First-principles data

Formula & Space group & Functional & Result \\
\hline
PtP$_{2}$S$_{6}$ & C2 & r2SCAN+rVV10 & average on-site force constant of Pt 286 N/m; average on-site force constant of P 380 N/m; average on-site force constant of S 169 N/m \\
C$_{8}$H$_{24}$As$_{6}$BiN$_{2}$RbS$_{12}$ & R$\bar{3}$ & r2SCAN+rVV10 & average on-site force constant of Rb 23 N/m; average on-site force constant of Bi 104 N/m; average on-site force constant of C 862 N/m; average on-site force constant of As 180 N/m; average on-site force constant of N 811 N/m; average on-site force constant of H 231 N/m \\
Ba$_{2}$LuFeO$_{6}$ & Fm$\bar{3}$m & r2SCAN+U & average on-site force constant of Ba 116 N/m; average on-site force constant of Lu 237 N/m; average on-site force constant of Fe 400 N/m; average on-site force constant of O 149 N/m \\
cubic Laves phase LaAl$_{2}$ & - & DFT (r2SCAN) & average on-site force constant of La 86 N/m; average on-site force constant of Al 77 N/m \\
ε-FeO(OH) & Pmn2$_{1}$ & r2SCAN+U & average on-site force constant of Fe 248 N/m; average on-site force constant of O 275 N/m; average on-site force constant of H 220 N/m \\
Sr11In7 & Fm-3m & DFT (r2SCAN) & average on-site force constant of Sr 37 N/m; average on-site force constant of In 50 N/m \\
Mg$_{6}$MnVO$_{8}$ & P4/mmm & r2SCAN+U & average on-site force constant of Mg 174 N/m; average on-site force constant of Mn 185 N/m; average on-site force constant of V 268 N/m; average on-site force constant of O 185 N/m \\
BaFe$_{2}$Al$_{9}$ & P6/mmm & DFT (r2SCAN) & average on-site force constant of Ba 52 N/m; average on-site force constant of Fe 207 N/m; average on-site force constant of Al 111 N/m \\
ZrSe$_{2}$ & P2$_{1}$/m & DFT (r2SCAN) & average on-site force constant of Zr 157 N/m; average on-site force constant of Se 117 N/m \\
Mg$_{2}$TeSe & R3m & r2SCAN+rVV10 & average on-site force constant of Mg 88 N/m; average on-site force constant of Te 106 N/m; average on-site force constant of Se 98 N/m \\
Na2Tm2B2TeO10 & P21/c & DFT (r2SCAN) & average on-site force constant of Na 44 N/m; average on-site force constant of Tm 265 N/m; average on-site force constant of B 627 N/m; average on-site force constant of Te 773 N/m; average on-site force constant of O 293 N/m \\
Hf$_{5}$Si$_{3}$ & P6$_{3}$/mcm & DFT (r2SCAN) & average on-site force constant of Hf 191 N/m; average on-site force constant of Si 165 N/m \\
Ba(SCN)Cl & P2$_{1}$/m & DFT (r2SCAN) & average on-site force constant of Ba 68 N/m; average on-site force constant of C 757 N/m; average on-site force constant of N 585 N/m; average on-site force constant of S 221 N/m; average on-site force constant of Cl 43 N/m \\
In2PrCl5 & Pnma, orthorhombic & r2SCAN+rVV10 & average on-site force constant of Pr 140 N/m; average on-site force constant of In 22 N/m; average on-site force constant of Cl 49 N/m \\
CaLaPS & R3m & r2SCAN+rVV10 & average on-site force constant of Ca 76 N/m; average on-site force constant of La 128 N/m; average on-site force constant of P 109 N/m; average on-site force constant of S 75 N/m \\
Be$_{4}$Te$_{3}$Se & P$\bar{4}$m2 & DFT (r2SCAN) & average on-site force constant of Be 108 N/m; average on-site force constant of Te 155 N/m; average on-site force constant of Se 132 N/m \\
KLiThSe$_{3}$ & Cmcm & r2SCAN+rVV10 & average on-site force constant of K 23 N/m; average on-site force constant of Li 54 N/m; average on-site force constant of Th 175 N/m; average on-site force constant of Se 87 N/m \\
Ir$_{3}$Ge$_{7}$ & Im$\bar{3}$m & DFT (r2SCAN) & average on-site force constant of Ir 259 N/m; average on-site force constant of Ge 151 N/m \\
Mg$_{30}$CdZnO$_{32}$ & P4/mmm & DFT (r2SCAN) & average on-site force constant of Mg 187 N/m; average on-site force constant of Cd 246 N/m; average on-site force constant of Zn 172 N/m; average on-site force constant of O 195 N/m \\
BeGeAsP & I212121 & DFT (r2SCAN) & average on-site force constant of Be 138 N/m; average on-site force constant of Ge 217 N/m; average on-site force constant of As 197 N/m; average on-site force constant of P 198 N/m \\
Cd$_{4}$TeS$_{3}$ & R3m & r2SCAN+rVV10 & average on-site force constant of Cd 90 N/m; average on-site force constant of Te 128 N/m; average on-site force constant of S 117 N/m \\
Sr$_{3}$LaMn$_{2}$W$_{2}$O$_{12}$ & P1 & r2SCAN+U & average on-site force constant of Sr 110 N/m; average on-site force constant of La 166 N/m; average on-site force constant of Mn 142 N/m; average on-site force constant of W 569 N/m; average on-site force constant of O 181 N/m \\
double perovskite NaHoNiWO$_{6}$ & - & r2SCAN+U & average on-site force constant of Na 59 N/m; average on-site force constant of Ho 230 N/m; average on-site force constant of Ni 186 N/m; average on-site force constant of W 705 N/m; average on-site force constant of O 229 N/m \\
SrGa$_{2}$P$_{2}$ & R$\bar{3}$m & DFT (r2SCAN) & average on-site force constant of Sr 86 N/m; average on-site force constant of Ga 130 N/m; average on-site force constant of P 141 N/m \\
Ba4Ta2WO12 & R3m & DFT (r2SCAN) & average on-site force constant of Ba 109 N/m; average on-site force constant of Ta 529 N/m; average on-site force constant of W 710 N/m; average on-site force constant of O 204 N/m \\
6H-perovskite Ba$_{3}$NiRu$_{2}$O$_{9}$ & - & r2SCAN+U & average on-site force constant of Ba 94 N/m; average on-site force constant of Ni 155 N/m; average on-site force constant of Ru 564 N/m; average on-site force constant of O 174 N/m \\
Li$_{3}$Gd(BO$_{3}$)$_{2}$ & P2$_{1}$/c & DFT (r2SCAN) & average on-site force constant of Li 83 N/m; average on-site force constant of Gd 247 N/m; average on-site force constant of B 626 N/m; average on-site force constant of O 314 N/m \\
Y$_{3}$In$_{3}$TiS$_{8}$ & R$\bar{3}$m & r2SCAN+rVV10 & average on-site force constant of Y 141 N/m; average on-site force constant of In 25 N/m; average on-site force constant of Ti 119 N/m; average on-site force constant of S 96 N/m \\
Sr3ZnPtO6 & R-3c & DFT (r2SCAN) & average on-site force constant of Sr 124 N/m; average on-site force constant of Zn 106 N/m; average on-site force constant of Pt 717 N/m; average on-site force constant of O 168 N/m \\
SrHfTe$_{3}$ & C2/m & r2SCAN+rVV10 & average on-site force constant of Sr 72 N/m; average on-site force constant of Hf 116 N/m; average on-site force constant of Te 89 N/m \\
V$_{3}$S$_{4}$ & P6$_{3}$/m & DFT (r2SCAN) & average on-site force constant of V 152 N/m; average on-site force constant of S 162 N/m \\
Ba$_{2}$OSe & Pnma & r2SCAN+rVV10 & average on-site force constant of Ba 88 N/m; average on-site force constant of O 72 N/m; average on-site force constant of Se 66 N/m \\